Simulation summary

Within DFT (r2SCAN), a Hf atom (bonded to 4 O at 1.96 to 2.29 Å and 1 Ta at 3.16 Å; 3.0 Å into the monoclinic HfO2(001) from the electrode's outer plane) in a stack of metal-insulator-metal stack (monoclinic HfO2(001), TaN(001) electrodes) (remark: one small model of the interface; the stack has a lower, rebuilt form) is found to have a Bader charge of Hf (ground state) of 2.14 e and a gain of electrons on the atom with a core hole (in the bands within about 1 eV of the Fermi level) of 0.78. Dy-doped α-PbO2-type TiO2 (2 Dy_Ti + 1 V_O per 16 f.u.) (stress-free, lowest-energy arrangement identified) was studied in DFT (PBEsol) (remark: the same calculation in r2SCAN+rVV10 missed its lab check; the rutile cell is partly reconstructed; the rutile cell can't hold a distortion that may lower it; the α-PbO2-type cell is partly reconstructed; these methods wrongly put other TiO2 phases below rutile; the α-PbO2-type cell's phonons weren't tested), where its energy relative to the rutile phase equals -46.1 meV per formula unit. Trimethoxy(phenyl)silane adsorbed on amorphous HfO2 with 6.7×10¹⁴ OH/cm² (1.19 nm² of surface per supercell) was studied in r2SCAN+rVV10 (remark: not checked against measurements; includes a surface proton's move; one patch of a glass that a learned potential made), where its molecular adsorption energy (negative if bound) equals -1.69 eV. the gas-phase electron-impact dissociative ionization AlH(PH3) + e⁻ → H⁺ + Al(PH3) + 2e⁻ was studied in r2SCAN-D4//ωB97X-D3(BJ) (remark: not checked against measurements), where its thermochemical threshold energy at 0 K equals 16.42 eV. ZrCp(NMe2)3 adsorbed on amorphous SiO2 with 4.1 OH per nm² (adsorbed as the whole molecule, 0.69 per square nanometre) was studied in ωB97M-V//r2SCAN+rVV10 (remark: the same calculation in r2SCAN+rVV10 missed its lab check; one small patch, and a learned potential made the glass; the surface is metastable, as it has a lower form; at best metastable, as a reacted form is lower in r2SCAN+rVV10), where its adsorption energy (negative if bound) equals -1.31 eV. the abstraction transition state of RuCl4(g) + H(g) → RuCl3(g) + HCl(g) (on the doublet potential energy surface) was studied in ωB97X-D3(BJ), where its Ru-Cl distance (breaking bond) equals 2.32 Å, its Ru-Cl Mayer bond order (breaking bond) equals 0.89, its H-Cl distance (forming bond) equals 1.94 Å and its H-Cl Mayer bond order (forming bond) equals 0.15. the gas-phase reaction CoCp(C2Me2)(CO) → CoCp(C2Me2) + CO (C2Me2: 2-butyne) was studied in a collision-limit estimate on ωB97M-V//PBE0-D3(BJ) (remark: not checked against measurements; unsure, as CCSD(T) disagrees; a ground state's spin is unsure), where its log10 of an upper bound on the high-pressure rate constant in s⁻¹ (200 °C) equals 12.7. Within DFT (r2SCAN), a native oxygen interstitial (O_i) in rutile O2Sn (charge state 0) (remark: such values missed their lab check) is found to have an initial-state O 1s binding-energy shift from the perfect crystal (mean over 2 atoms 2.9 Å from the defect's centre, the lower in value of 2 sorts there) of 0.08 eV, an initial-state O 1s binding-energy shift from the perfect crystal (mean over 2 atoms 2.9 Å from the defect's centre, the higher in value of 2 sorts there) of 0.12 eV, an initial-state O 1s binding-energy shift from the perfect crystal (one atom 3.2 Å from the defect's centre) of 0.11 eV, an initial-state O 1s binding-energy shift from the perfect crystal (one atom 3.6 Å from the defect's centre) of -0.15 eV, an initial-state O 1s binding-energy shift from the perfect crystal (one atom 4.0 Å from the defect's centre) of 0.15 eV and an initial-state O 1s binding-energy shift from the perfect crystal (one atom 4.7 Å from the defect's centre) of 0.16 eV. Within transition-state theory on r2SCAN-D4//PBE0-D3(BJ), the gas-phase reaction BMe2(NHEt) → BHMe2 + HN=CHMe (remark: not checked against measurements; the saddle lies below the separated products) is found to have a log10 of the high-pressure rate constant in s⁻¹ (200 °C) of -11.8, a log10 of the high-pressure rate constant in s⁻¹ (300 °C) of -7.5 and a log10 of the high-pressure rate constant in s⁻¹ (400 °C) of -4.4. polar orthorhombic (space group No. 29) ZrO2 co-substituted with La (12.5% of cation sites) and Ti (6.25% of cation sites) plus compensating O-site vacancies (3.12% of O sites) (at zero stress, single quasirandom Zr26La4Ti2O62 supercell without domain walls, tensor axes: 1 long axis, 3 along P (P = 0 in fluorite)) was studied in DFT (r2SCAN) (remark: not checked against measurements; the polar phase is strongly distorted), where its elastic constant C11 equals 284 GPa, its elastic constant C22 equals 352 GPa, its elastic constant C33 equals 336 GPa, its elastic constant C23 equals 124 GPa, its elastic constant C13 equals 88 GPa and its elastic constant C12 equals 128 GPa. Within r2SCAN+rVV10, the etch step (*Si)3SiF + Cl(g) → (*Si)2SiClF + *Si• (Cl• breaking the Si-Si back bond) on F-terminated Si(111) with one F per top-layer Si atom (periodic surface cell, 1.15 nm² in area) (remark: this method missed its lab check on barriers; a barrierless path may exist; its electronic state is in doubt; semilocal DFT tends to lower or remove radicals' barriers; the saddle may be that of another motion; without the halogen atom's spin-orbit coupling) is found to have a transition-state energy (relative to the separated reactants) of -1.31 eV. Within r2SCAN + spin-orbit coupling + Boltzmann transport with a constant mean free path, AgCa2Pd2 (Immm) (r2SCAN-optimized geometry with lattice parameters a < b < c) (remark: the same calculation in r2SCAN missed its lab check) is found to have an apparent carrier density from the size of the mean Hall coefficient at 295 K of 1.96 ×10²² cm⁻³ and a Hall mobility at 295 K per nm of mean free path of 1.84 cm²/(V s). An O atom (bonded to C) of intact adsorbed CO on bare Ru(0001) (coverage 0.99 per nm²) was studied in PBEsol ΔSCF on r2SCAN+rVV10 geometries, where its core-level O 1s binding energy (from the Fermi level, calibrated to one measured line) equals 531.75 eV. one added water molecule (whole or as two hydroxyls) in amorphous In-Ga oxide (In:Ga = 1:5) (at a site beside a void where it rests at charge 0 as two hydroxyls, with O bonded to Ga at 1.92 Å, Ga at 2.02 Å, and O bonded to In at 2.18 Å, In at 2.21 Å, Fermi level at the conduction band minimum, against water vapour) was studied in DD-PBE0 (remark: a learned potential made the glass; not checked against measurements, and a related check on crystals missed; without dispersion; one site in one model), where its formation energy (charge 0) equals -1.21 eV. gaseous MoCpCl(CO)⁻ (doublet, anion of: carbonylchloro(cyclopentadienyl)molybdenum) was studied in ωB97X-D3(BJ), where its zero-point energy equals 2.568 eV. Within ωB97M-V with measured sublimation enthalpies and rev-vdW-DF2's formation energy of the solid, the reaction 7 Al(CH3CH(CH2)CH3)3(g) + Ti(CH3)2Cp2(g) → Al3Ti(s) + 2 Al(CH3CH(CH2)CH3)2(CH3)(g) + 2 AlCp(g) + 17 CH3C(CH2)CH3(g) + 17/2 H2(g) (remark: this method missed its lab check) is found to have a reaction enthalpy at 298 K of 12.65 eV. Interstitial F in bixbyite In2O3 (Ia-3) (charge -1, no free-carrier scattering, 1e20 defects/cm³) was studied in HSE06 (partly with r2SCAN force constants) + T-matrix and Boltzmann transport (remark: the same calculation in r2SCAN missed its lab check on dopants that give free carriers; the defect's scattering is probably a little low), where its lattice thermal conductivity at 300 K (free paths limited by boundaries to 20 nm) equals 3.62 W/(m K), its lattice thermal conductivity at 300 K (free paths limited by boundaries to 100 nm) equals 5.90 W/(m K) and its lattice thermal conductivity at 300 K (free paths limited by boundaries to 1000 nm) equals 9.72 W/(m K). a regular Si-Si bond near the interface of nitrided SiO2 on Si(001) (1.2 Å into the Si from interface 1, total charge 0, reaction: Si-Si + HCl → Si-Cl + H-Si) was studied in hybrid DFT (HSE06) (remark: one path at one site in one model; not checked against measurements), where its reaction energy (final less initial state) equals 0.08 eV. the gas-phase abstraction ZrF4 + SiH3 → ZrF3 + SiH3F was studied in ωB97M-V//ωB97X-D3(BJ) (remark: this method missed its lab check on transition metals' reaction enthalpies), where its reaction enthalpy at 298 K equals 17.9 kJ/mol, its Gibbs energy of reaction at 100 °C and 1 bar equals 13.6 kJ/mol, its Gibbs energy of reaction at 200 °C and 1 bar equals 13.0 kJ/mol, its Gibbs energy of reaction at 300 °C and 1 bar equals 12.7 kJ/mol and its Gibbs energy of reaction at 400 °C and 1 bar equals 12.6 kJ/mol. SiH2Cl2 adsorbed on bare wurtzite ZnO(10-10) (coverage 0.75 per nm², intact) was studied in r2SCAN+rVV10 (remark: partly dissociated, with a bond stretched by over 18%; a bond of the surface opens), where its deformation energy of the surface equals 2.59 eV, its deformation energy of the adsorbate equals 3.85 eV, its interaction energy of the deformed adsorbate and surface equals -9.14 eV, its nonlocal dispersion term of the adsorption energy equals -0.33 eV, its zero-point energy change on adsorption equals 0.04 eV and its highest harmonic wavenumber of the adsorbate equals 2324 cm-1. AlH(CH3)Cl* dissociation to Al(CH3)Cl* + H* on the NiAl(110) surface exposing both Al and Ni was studied in rev-vdW-DF2 (remark: this method missed its lab check), where its activation barrier from the adsorbed reactant equals 0.08 eV and its energy of the transition state relative to the gas-phase reactant equals -1.86 eV. Within a collision-limit estimate on ωB97M(2)//PBE0-D3(BJ), the gas-phase reaction InMe2(CF3) → InMe2 + CF3 (remark: not checked against measurements) is found to have a log10 of an upper bound on the high-pressure rate constant in s⁻¹ (200 °C) of -12.5, a log10 of an upper bound on the high-pressure rate constant in s⁻¹ (300 °C) of -7.2 and a log10 of an upper bound on the high-pressure rate constant in s⁻¹ (400 °C) of -3.5. Within DFT (r2SCAN), the NiAl(110)/O-terminated α-quartz SiO2(0001) coincidence interface with Ti substituted on Ni sites (substitution at the most open Ni site, coverage one solute per 1.74 nm², 15 and 8 surface cells matched, relative rotation 30°, SiO2 strained 2.9% and 0.8%) (remark: not checked against measurements; an idealized interface, with no sites tried inside the SiO2; the partner has distorted) is found to have a segregation energy from a substitutional site in bulk NiAl (negative if bound) of -0.99 eV. Within ωB97M-V//ωB97X-D3(BJ), the gas-phase dissociative electron attachment e⁻ + Fe(CO)(NO)2 → Fe(CO)(NO) + NO⁻ (remark: not checked against measurements; spin-contaminated) is found to have a thermochemical threshold energy at 0 K of 1.72 eV. Within ωB97M-V//ωB97X-D3(BJ), the gas-phase protolysis NbCl5 + N2H4 → Nb(NH2NH)Cl4 + HCl (remark: this method missed its lab check on transition metals' reaction enthalpies) is found to have a reaction enthalpy at 298 K of -42.2 kJ/mol, a Gibbs energy of reaction at 100 °C and 1 bar of -34.1 kJ/mol, a Gibbs energy of reaction at 200 °C and 1 bar of -32.4 kJ/mol, a Gibbs energy of reaction at 300 °C and 1 bar of -30.8 kJ/mol and a Gibbs energy of reaction at 400 °C and 1 bar of -29.5 kJ/mol. The band of the rock of SiH2 bonded to C and Ge (mixed with the rock of CH3 bonded to Si; one mode per cell) at the reacting site after the step SiH3CH3(g) → SiH2CH3* + H* (at two bonded surface atoms (bare Ge and bare Ge)) on Ge(110) covered with hydrogen except at the reacting site (computational cell 1.4 nm² in area) was studied in DFT (PBEsol) (remark: not checked against measurements; the product may have lower forms), where its infrared intensity (per cell, field normal to the surface) equals 0.1 km/mol. the gas-phase reaction Zn(allyl)Me → ZnMe + allyl was studied in CCSD(T)//PBE0-D3(BJ) (remark: not checked against measurements; the program warned about an electronic state), where its bond dissociation enthalpy at 298 K equals 257.2 kJ/mol. Within HSE06 on r2SCAN geometries, an O atom (bonded to 1 In, 1 Ga and 1 Zn at 1.80 to 2.09 Å) (the higher in coupling of 2 such) in amorphous 2:2:1 indium-gallium-zinc oxide (defect-free quenched configuration #4) (remark: such values missed their lab check; a learned potential made the glass) is found to have a quadrupole coupling C_Q of ¹⁷O of 5.05 MHz. the gas-phase electron-impact dissociative ionization RhOCl2 + e⁻ → Cl⁺ + RhOCl + 2e⁻ was studied in CCSD(T)//ωB97X-D3(BJ) (remark: not checked against measurements; some of this molecule's thresholds have a large triples correction), where its thermochemical threshold energy at 0 K equals 15.78 eV. Within r2SCAN-D4//ωB97X-D3(BJ), the gas-phase ion-pair formation e⁻ + AlH2(OiPr) → AlH2⁻ + OiPr⁺ (rearranged) + e⁻ (remark: not checked against measurements) is found to have a thermochemical threshold energy at 0 K of 9.48 eV. the gas-phase dissociation SiMe3(OMe) → SiMe3 + OCH3 was studied in CCSD(T)//ωB97X-D3(BJ) (remark: not checked against measurements), where its bond dissociation energy at 0 K equals 5.11 eV. Within r2SCAN+rVV10, a Cl atom (bonded to Ti of the surface) of reacted SiCl4 (split into Cl3Si (on Ti) and Cl (on Ti)) on bare TiN(100) (coverage 0.86 per nm²) (remark: other products may be lower) is found to have a bond length Cl-Ti (to the surface) of 2.33 Å and a height above the adsorbate-free surface's top heavy atom of 2.4 Å.